Simulation summary

rev-vdW-DF2 with HSE06 band edges gives Fe on Ti's site in rutile TiO2 (P42/mnm) (with the pure elements as reservoirs) (remark: not checked against measurements) a formation energy with Fermi level in mid gap of 5.96 eV and a most stable charge with Fermi level in mid gap of -1 e.

r2SCAN with HSE06 band edges gives Sc replacing Mg (ScMg) in Al₂MgO₄ spinel (chemical potentials referenced to the elemental phases) (remark: not checked against measurements) a formation energy with Fermi level in mid gap of -1.30 eV and a most stable charge with Fermi level in mid gap of 1 e.